DFT results

AlGa5P5As [Cm] / vdW-DF2 / hole mass (harmonic mean over directions) 0.235 m_e